Simulation summary

Bi₂CdU (space group P4/mmm) by r2SCAN+rVV10 → V/N 27.1 Å3/atom